Crystal & Space group & Theory & Formation energy from the elements [eV/atom] \\
\hline
monoclinic Cr$_{2}$O$_{3}$(AsO$_{4}$) & P2$_{1}$ & r2SCAN+U & -1.69 \\